First-principles data

According to HSE06, In6Al3GaP4As6 [Pm] has a density of 4.690 g/cm³, a mean distance to the nearest neighbour of 2.497 Å, a lattice constant a of 7.153 Å, a lattice constant b of 4.131 Å, a lattice constant c of 17.10 Å and a β of the conventional cell of 98.01 °.

At the r2SCAN level, a neutral N interstitial in IrCo2Al4 [R-3m] (28-atom cell) shows a largest shift of a host atom of 0.231 Å.

According to LDA, the (101) surface of Sr4Mg3 [I4/mmm] (8.1 Å thick film) has a density of states within about 0.2 eV of the Fermi level of 1.039 states/eV per atom.

At the PBEsol level, a Ru_Ir center in Ti5TaIr2 [P-4m2] (1/8 substitution) shows a density of states within about 0.4 eV of the Fermi level of 1.174 states/eV per atom.

According to HSE06, an Al_Hg center (site 2 of 2) in MgHg2Zn3Te6 [P3m1] (1/8 substitution) has a calculated widest gap near the Fermi level of 0.988 eV and a calculated gap between filled and empty levels of 0.000 eV.

At the rev-vdW-DF2 level, a two-dimensional crystal of CDW phase of 1T-titanium(IV) selenide (1L nanosheet) shows an ionization energy of 5.58 eV.

According to PBEsol, a neutral Sc-on-Zr antisite in Sc4ZrCu5 [P4/mmm] (40-atom cell, from the pure elements) has a formation energy of -0.29 eV.

According to r2SCAN+D3(BJ)-ATM, the (100) surface of CsTlCu2Cl4 [I222] (7.4 Å thick film) has an ionization energy of 5.57 eV.

At the HSE06+D3(BJ) level, ordered Hf0.75Zr0.25Cl2 [Cm] (remark: doubtful: it includes the strain energy of another functional's geometry) shows an energy of mixing from ZrCl2 and HfCl2 in the Fmm2 structure of -0.288 meV/atom.

According to vdW-DF-cx, a Pd_Ru center (site 3 of 4) in Ti2NbRu3 [P4/mmm] (x_Pd = 16.7%) has a density of states within about 0.4 eV of the Fermi level of 0.868 states/eV per atom.

At the r2SCAN+rVV10 level, the (110) surface of TiPdNiSn [F-43m] (8.8 Å thick film) shows a surface energy of 1.66 J/m2.

According to OFR2, Sc2Te3 (scandium sesquitelluride) [R-3c] has a calculated band gap of 0.59 eV.

At the PBEsol+D3 level, a Bi_Zn center in ilmenite-type zinc metasilicate (1/8 substitution) (remark: doubtful: it includes the strain energy of another functional's geometry) shows a substitution energy of 5.66 eV.

According to PBEsol, a V_Hf× center (site 1 of 2) in ordered Hf0.4Zr0.4Ti0.2N [I4mm] (50-atom supercell) has a density of states within about 0.4 eV of the Fermi level of 0.329 states/eV per atom.

According to SevenNet-0 (machine-learned potential), Y3Sc2InN6 [Cmmm] has a formation energy of -1.45 eV/atom.

At the PBEsol level, a Cd_Nb center (3-fold site) in Ba5Nb4O15 [P-3m1] (1/4 substitution) shows a net spin moment of the cell of 3 μB and a largest spin moment on one atom of 0.890 μB.